Calculated properties

| Compound | Space group | Functional | Result |
|---|---|---|---|
| C16H12ClNO2S | Cc, No. 9 | r²SCAN+rVV10 shifted to the HSE06 gap | refractive index along the b axis at 589 nm 1.94; a-axis refractive index at 589 nm 2.12; RI at 589 nm (along c) 2.51 |
| In3FeLa3Ge2 | P-62m, No. 189 | r2SCAN meta-GGA | Bader volume averaged over La sites 23.8 Å³; Bader volume averaged over Fe sites 18.6 Å³; Bader volume averaged over In sites 25.3 Å³; Bader volume averaged over Ge sites 28.6 Å³ |